{"formula": "As1 Ba2 Ge2 P1 Rh4", "sg": "Amm2, #38", "xc": "PET-OMAD-S (machine-learned potential)", "VRH shear modulus G [GPa]": 41.51, "Hill-averaged Young's modulus [GPa]": 105.4, "highest zone-center phonon frequency of the computed cell [cm^-1]": 342.1, "mixing enthalpy with respect to I4mm BaRh₂GeP and I4mm BaRh₂GeAs [meV/atom]": 0.809, "Poisson's ratio (Voigt–Reuss–Hill average)": 0.269, "longitudinal acoustic velocity (polycrystalline average) [km/s]": 4.151}